With GGA-PBEsol, we obtain for Sc2SiTe (R-3m) an average volume per atom of 22.1 Å³ per atom. With r²SCAN, we obtain for Sc3Ba4O8 (I4/mmm) an average volume per atom of 16.9 Å³ per atom.